{"compound": "gallium mononitride", "system": "phosphorus replacing nitrogen, charge +1, spin 1/2, about C1 symmetry, nucleus: Ga with 3 N at 1.90 to 1.92 Å and 1 P at 2.29 Å, 2.29 Å from the atom with the most spin", "method": "HSE", "remark": "the isotropic part lacks core polarization", "A_iso(⁶⁹Ga) [MHz]": -129, "⁶⁹Ga anisotropic hyperfine parameter b (A∥ = a + 2b) [MHz]": 29.3}